Q: What does r²SCAN give for diamond-cubic Ge in Fd-3m, #227?
A: The incompressibility is 71 GPa.
Measurements on it find a bulk modulus of 75 GPa (diamond, single crystal, adiabatic).

Q: What does r²SCAN give for GaZr₅HfSb₂ in Amm2, #38 (-1% equibiaxial strain in (001))?
A: The density of states within about 0.2 eV of the Fermi energy is 0.327 states/eV per atom, the total energy per atom referenced to zero strain is 2.907 meV per atom and the average in-plane stress (σ_xx + σ_yy)/2 (tensile > 0) is -2.170 GPa.